First-principles data

InAl4P5 (I-4); LAK; calculated direct gap Eg,dir: 2.871 eV
Cl (No. 14), at 4.5 GPa; HSE06+D3; calculated direct gap Eg,dir: 4.016 eV
RbCs2AsF6 (No. 225), +1.6% uniaxial strain along [110], other dimensions held; mBEEF; calculated direct gap Eg,dir: 5.019 eV
ordered Cs1.5Rb0.5Se (No. 115), at 0.5 GPa; LDA; calculated direct gap Eg,dir: 1.738 eV
TiClI3 (No. 186); r²SCANh; calculated direct gap Eg,dir: 2.857 eV
Mg2GeSiN4 (No. 82); B3PW91; calculated direct gap Eg,dir: 5.282 eV
SnZnCu2S3Se (No. 1); LDA (remark: doubtful: the gap is so narrow that the bands may be crossed or inverted); calculated direct gap Eg,dir: 0.034 eV
Sn2AgYS4 (No. 10), -2% uniaxial strain along [001]; TASK; calculated direct gap Eg,dir: 1.524 eV
tetragonal ZrO2; WC; calculated direct gap Eg,dir: 4.154 eV; vs lab value: ZrO2 (tetragonal, P42/nmc): smallest direct gap 5.87 eV (film, nanostructure, 5 nm layers in Al2O3 nanolaminate, Al2O3 absorption subtracted, optical transmission and reflection)
Na2LaBiS4 (P2/m); r²SCAN0; calculated direct gap Eg,dir: 3.737 eV
B4P2AsSb (P-4m2), -4.5% uniaxial strain along [001], other dimensions held; HSE06; calculated direct gap Eg,dir: 1.257 eV
Rb2GeF4Br2 (No. 139); B3PW91; calculated direct gap Eg,dir: 5.757 eV
BaTa2As2O11 (R-3m), -2.4% biaxial strain in the (11-20) plane; GW (G0W0 from HSE06); calculated direct gap Eg,dir: 5.261 eV
CuAu-ordered CuAlSe2 (P-4m2); HSE06; calculated direct gap Eg,dir: 2.151 eV; vs lab value: CuAlSe2 (chalcopyrite, I-42d): band gap 2.67 eV
BeO (Fm-3m); GW (G0W0 from HSE06); calculated direct gap Eg,dir: 11.85 eV; vs lab value: BeO (P63mc): band gap 10.59 eV (ground-state structure, not zinc-blende)
Hg2Zn2Se3Te (P-4m2); B1WC; calculated direct gap Eg,dir: 0.564 eV
HgZnBe2S4 (No. 111), -1% biaxial strain in the (001) plane; HSE06; calculated direct gap Eg,dir: 2.948 eV; ΔE vs. the undeformed cell: 1.263 meV atom⁻¹; average in-plane stress (tensile positive): -1.121 GPa
Ga4NPAs2 (No. 115); PBE0-1/3; calculated direct gap Eg,dir: 1.925 eV
CaLiBN2 (No. 119); PBE0; calculated direct gap Eg,dir: 4.605 eV
beta-Ga2O3 (No. 12); evGW0@r²SCAN; calculated direct gap Eg,dir: 4.753 eV; vs lab value: smallest direct gap 4.9 eV (β, ARPES)
GaInB2N4 (No. 38); vdW-DF-C09; calculated direct gap Eg,dir: 2.006 eV
ZnCd2CaTe4 (No. 160); HSE06; calculated direct gap Eg,dir: 1.619 eV
PtSnS2Te2 (No. 10); r²SCAN+rVV10+SOC; calculated direct gap Eg,dir: 0.311 eV
Mg2BaAs2 (No. 70); HSE06; calculated direct gap Eg,dir: 1.468 eV
Hf3ZrO8 (P-4m2), -2.25% biaxial strain in the (100) plane; PBE0-1/3; calculated direct gap Eg,dir: 7.505 eV
Rb2HfCl2I4 (C2/m), -1% uniaxial strain along [100]; HSEsol; calculated direct gap Eg,dir: 3.301 eV; ΔE vs. the undeformed cell: 0.253 meV atom⁻¹; uniaxial stress (+ tensile, − compressive): -0.219 GPa
Zr2Lu2O7 (No. 227), on the lattice of La2Zr2O7; HSE06; calculated direct gap Eg,dir: 4.269 eV
RbIF (I4/mmm); HSE06; calculated direct gap Eg,dir: 2.748 eV
phenacite-type Ge3N4; HSE06; calculated direct gap Eg,dir: 3.764 eV
CdPbSe2 (No. 166), +1% uniaxial strain along [0001]; HSE06; calculated direct gap Eg,dir: 1.350 eV
CuLuO2 (No. 166), +1% biaxial strain in the (10-10) plane; MS0; calculated direct gap Eg,dir: 2.858 eV
AlPO4 (F-43m), on the lattice of AlVO4; B1WC; calculated direct gap Eg,dir: 5.997 eV